c-diindium trioxide, Mg on the In site (MgIn), charge 0, spin 1/2, on the In site with 6 O at a mean 2.19 Å, about C2 symmetry, nucleus: In with 6 O at 2.17 to 2.23 Å, 2.23 Å from the atom with the most spin, mean of 2 alike by r²SCAN on HSE06 geometries (remark: a lower, rearranged state exists) => ¹¹⁵In nuclear quadrupole coupling constant 141 MHz, Voronoi spin population of the atom -0.004 electrons